Computed values

When CaNiLiGa (R3m) is calculated with rSCAN (remark: doubtful: it includes the strain energy of another functional's geometry), the E_f is -0.29 eV/atom.

When Au2SbTe (Cm, no. 8) is calculated with DFT (r2SCAN), the near-Fermi-level density of states (DOS, window half-width ≈ 0.4 eV) is 0.423 states/eV per atom.

We ran DFT (LDA) on ZrPtIn5 (P4/mmm, no. 123) and found that its near-Fermi-level density of states (DOS, window half-width ≈ 0.2 eV) is 0.439 states/eV per atom.

We ran hybrid DFT (HSE06) on ordered Mg0.75Zn0.25Se0.25Te0.75 (Cm, no. 8) (biaxially strained by +0.75% in the (100) plane) and found that its lowest optical phonon frequency at Γ (imaginary shown as negative) is 43.66 1/cm.

We ran DFT (r2SCAN) on ordered Ga2.5Al0.5NSb2 (P3m1, no. 156) and found that its V/N is 22.9 Å^3/atom.

We ran optPBE-vdW on HfFe5S6 (P-31m, no. 162) (remark: not the ground state) and found that its E_f is -0.59 eV/atom.

We ran rVV10 on Cs2AgTaSe4 (Fddd) (-1% uniaxial strain along [010]) and found that its calculated band gap is 2.07 eV.

When SrHfF6 (Fm-3m, no. 225) (input structure in space group R-3) is calculated with DFT (PBEsol), the lowest optical phonon frequency at Γ (imaginary shown as negative) is 29.52 1/cm, the mean high-frequency relative permittivity is 1.901, the zero-frequency electronic refractive index (directional average) is 1.379 and the refractive index difference ne − no is 0.000.